DFT results

formula & symmetry & case & functional & substitution energy [eV] \\
\hline
Ga2Al2AsSb3 & P-4m2 & point defect Zn_{Ga}, 1 in 8 & r²SCAN & 0.55 \\